We ran SevenNet-l3i5 (machine-learned potential) on Ti3GaN2 [P63/mmc] and found that its polycrystalline shear modulus in the Voigt-Reuss-Hill approximation is 97.68 GPa, its Young's modulus (Voigt–Reuss–Hill average) is 254.6 GPa, its second-order elastic constant C11 is 342.1 GPa, its second-order elastic constant C12 is 149.1 GPa, its second-order elastic constant C13 is 144.5 GPa and its second-order elastic constant C33 is 382.7 GPa.